Simulation summary

At the r²SCAN level, a neutral yttrium-on-rhodium antisite defect (site 1 of 3) in Rh₅RuY₆ (Cmmm) (relative to the pure elements, supercell of 36 atoms) shows a defect formation energy of 3.08 eV.

According to SOGGA, AuIrNb₆ (Pm3̄) has a ΔEf of -0.29 eV/atom.

According to HSE06+D3(BJ), Nb2TeSeS2 (Pm) (remark: doubtful: it includes the strain energy of another functional's geometry) has a ΔEf of -0.94 eV/atom.

At the PBEsol level, a sheet of Sb2S3 shows a unit cell dimension a of 3.808 Å, a b-axis lattice constant of 10.74 Å and a thickness d from the bottommost to the topmost atom of 4.962 Å.

At the PET-OMAD-S (machine-learned potential) level, Zn4Ga (C2/m) shows a bulk elastic modulus of 76 GPa.

At the TM level, a neutral missing oxygen atom (site 4 of 8) in HfGa₂Cd₃O₈ (Cm) (relative to the pure elements, supercell of 28 atoms) (remark: doubtful: it includes the strain energy of another functional's geometry) shows a defect formation energy of 2.18 eV.

At the r²SCAN level, yttrium-site hafnium in BiY₂O₂ (I4/mmm) (x_Hf = 10%) shows a D(E) averaged from about 0.4 eV below to about 0.4 eV above EF of 0.126 states/eV per atom.

According to N12, AlTa₂HfC₄ (P1) has a D(E) averaged from about 0.4 eV below to about 0.4 eV above EF of 0.184 states/eV per atom.

At the r²SCAN level, a (100) film of NiFeCaAs₂ (~8 Å thick, outermost As replaced by P) (remark: doubtful) shows a WF of 4.21 eV.

At the SevenNet-l3i5 (machine-learned potential) level, Au3Ag2In (P-6m2) shows a G_VRH of 8.07 GPa, a VRH Young's modulus of 23.54 GPa, an elastic tensor component C11 of 101.7 GPa, an elastic tensor component C12 of 92.58 GPa, an elastic tensor component C13 of 82.12 GPa and an elastic tensor component C33 of 124.4 GPa.

At the r²SCAN level, ZnAuLaCa (F4̄3m) shows a unit cell dimension a of 7.393 Å, a ρ_calc of 7.254 g cm⁻³, a mean distance to the closest neighbouring atom of 3.201 Å and a minimum nearest-neighbour distance of 3.201 Å.

According to r²SCAN, InZnY₂(110) (P4/mmm) (t_film = 5.1 Å) has a mean distance to the closest neighbouring atom of 3.065 Å, a film thickness t from the outermost nuclear positions of 2.819 Å and a minimum nearest-neighbour distance of 3.009 Å.

At the r²SCAN+rVV10+SOC level, PtPdRuO₆ (P312) shows a D(E) averaged from about 0.4 eV below to about 0.4 eV above EF of 0.333 states/eV per atom, a largest single-site spin moment (m_max) of 1.436 Bohr magnetons, a largest orbital moment magnitude on any atom of 0.072 Bohr magnetons and an enthalpy of mixing ΔH_mix from the P3̄1m end members RuPd₂O₆ and RuPt₂O₆ of -2.804 meV per atom.

At the r²SCAN level, a neutral Ru vacancy in YRuGa (P-6m2) (36-atom cell, from the pure elements) shows a defect formation energy of 0.98 eV.

According to r²SCAN, the (10-10) surface of Sc4IrCu2Zn (R-3m) (5.3 Å film) has a WF of 3.42 eV.

According to r²SCAN, In₃Pd₄Hf (I4/mmm) has a ΔEf of -0.66 eV/atom.